Simulation summary

Cs₂KCdF₆ (No. 12), neutral interstitial O atom, 30-atom cell
functional: PBEsol
mean density of states in a window of roughly ±0.4 eV centred on EF: 0.611 states/eV per atom

ScCu₂Al (No. 225), substitutional Ti on the Sc site, 1 in 8
functional: N12
mean density of states in a window of roughly ±0.4 eV centred on EF: 0.379 states/eV per atom

Co₃Ga₂Al (No. 123)
functional: r2SCAN
mean density of states in a window of roughly ±0.4 eV centred on EF: 0.545 states/eV per atom

NbCoGe (No. 62)
functional: r2SCAN+rVV10+SOC
mean density of states in a window of roughly ±0.4 eV centred on EF: 0.527 states/eV per atom

Ta₂BP (No. 194)
functional: SCAN
mean density of states in a window of roughly ±0.4 eV centred on EF: 0.214 states/eV per atom

La₃RhIn₄ (No. 229)
functional: r2SCAN
mean density of states in a window of roughly ±0.4 eV centred on EF: 1.032 states/eV per atom

VMo₂NbS₈ (No. 8)
functional: r2SCAN+D3(BJ)
mean density of states in a window of roughly ±0.4 eV centred on EF: 0.498 states/eV per atom

B1 titanium monocarbide, substitutional Na on the Ti site, 1 in 16
functional: r2SCAN+D3(BJ)
mean density of states in a window of roughly ±0.4 eV centred on EF: 0.241 states/eV per atom

SrAu₂ZnSn (No. 119), substitutional Cu on the Zn site, 1 in 5
functional: PBEsol
mean density of states in a window of roughly ±0.4 eV centred on EF: 0.451 states/eV per atom

Ca₃Ni₃Ga₈ (No. 2), substitutional Zn on the Ga site (7-fold site), 1 in 16
functional: r2SCAN+rVV10
mean density of states in a window of roughly ±0.4 eV centred on EF: 0.328 states/eV per atom

Sr₂Zn₄AlSn₃ (No. 115)
functional: LDA
remark: doubtful
mean density of states in a window of roughly ±0.4 eV centred on EF: 0.225 states/eV per atom

Ca₃Pt₇Cu₂ (No. 12), neutral Cu antisite on the Pt site (6-fold site), 36-atom cell
functional: MS1
mean density of states in a window of roughly ±0.4 eV centred on EF: 0.528 states/eV per atom